First-principles data

| Crystal | Symmetry | System | Theory | Remark | Result |
|---|---|---|---|---|---|
| alpha-Al2O3 | - | Sb-on-Al substitution, μ_tot(q = -1) = 1 μB, μ_tot(q = -2) = 0 μB | HISS | this method missed its lab check | ε(−2/−1) − E_v 7.61 eV; E_c − ε(−2/−1) 1.83 eV |
| ordered Hf0.5Zr0.5O2 | No. 2 | Br-on-O substitution, ordered alloy, host site 2i (neighbors: 1 × Hf, 2 × Zr, 1 × O, ⟨d⟩ = 2.20 Å) | DD-RSH-CAM | a lower state may be missing; this method missed its lab check | ε(0/+1) − E_v 5.61 eV; E_c − ε(0/+1) 0.90 eV |
| single S interstitial in the interior of a freestanding, 2% biaxially tensile-strained 2H-MoS2 monolayer | - | - | dielectric-dependent range-separated hybrid r2SCAN | the same atoms are lower as another defect; a charge is only barely stable; such values missed their lab check | ε(+1/+2) − E_v 0.05 eV; E_c − ε(+1/+2) 2.19 eV; CTL (+2/+1) w.r.t. vacuum -6.46 eV |
| hafnon (HfSiO4) | - | P-on-O substitution | G₀W₀@r2SCAN + r2SCAN relaxation energies | an unsure finite-size correction; the host's gap may be too narrow; not converged with the cell's size; not checked against measurements | ε(+3/+5) − E_v 3.11 eV; ε(+1/+3) − E_v 3.22 eV |